At the HISS+SOC level, Al5P2AsSb2 in R3m (-1% biaxial strain in the (0001) plane) shows a calculated band-gap energy of 0.80 eV.
According to DFT (r2SCAN), LiAgF2 in P63/mmc has a static εr of 11.7.
According to DFT-LDA, tetragonal SnCa2SrO in P4/mmm, no. 123 has a VRH shear modulus G of 49.88 GPa, a polycrystalline Young's modulus (Hill) of 118.5 GPa, a c11 of 120.6 GPa, a c12 of 41.96 GPa, a c13 of 26.92 GPa and a c33 of 136.7 GPa.
At the OFR2 level, rhombohedral CaSr2 in R-3m, no. 166 (remark: doubtful: it includes the strain energy of another functional's geometry) shows a ΔHf of 0.03 eV atom⁻¹.
According to HISS, orthorhombic Ni3Mo2NbTi6 in Cmmm, no. 65 has a cell volume per atom of 14.7 Å³ per atom.
According to DD-RSH-CAM, GaNbO4 in I-4 (+1% uniaxial strain along [110]) has a calculated band-gap energy of 9.43 eV.
According to rVV10, tetragonal ZnVNb2 in P4/mmm, no. 123 has a cell volume per atom of 16.4 Å³ per atom.
According to DFT-LDA, cubic PtYLiSi in F-43m, no. 216 has a ΔHf of -0.88 eV atom⁻¹.
At the rVV10 level, monoclinic Ga3In3SSe5 in Cm, no. 8 (+1.5% (001) biaxial strain, out-of-plane dimension fixed) shows a lowest optical phonon frequency at Γ (imaginary shown as negative) of 41.92 cm-1.
According to DFT (PBEsol), tetragonal BaSe2S in P-421m, no. 113 (uniaxial strain ∥ [100]: -3%, transverse dimensions constant) has a calculated band-gap energy of 0.82 eV.
At the B1WC level, monoclinic Co3KCs2Se6 in C2/m, no. 12 (biaxially strained by +1.2% in the (100) plane) shows a calculated band-gap energy of 1.51 eV.
According to evGW0@r2SCAN, tetragonal TiSiC2 in P-4m2, no. 115 (under uniaxial strain of +2% in the [001] direction) has a calculated minimum vertical band gap of 0.889 eV.
At the DFT (r2SCAN) level, triclinic Zn5AlV4 in P1, no. 1 shows an electronic density of states near the Fermi level (within about 0.4 eV) of 0.552 states/eV per atom, a VRH shear modulus G of 37.27 GPa, a polycrystalline Young's modulus (Hill) of 102.5 GPa, a polycrystalline Poisson's ratio ν (Hill average) of 0.376, a vL (polycrystal) of 5.267 km s⁻¹ and a transverse elastic wave velocity in the polycrystal of 2.350 km s⁻¹.
According to hybrid DFT (HSE06), CuCdGaS3 in Cm has an average electron effective mass of 0.18 m_0.
At the hybrid DFT (HSE06) level, tetragonal CuTi2As4 in P-4m2, no. 115 shows a calculated band-gap energy of 0.00 eV.
According to PBE0, tetragonal K2SCl4 in I4/mmm, no. 139 has a calculated band-gap energy of 4.35 eV.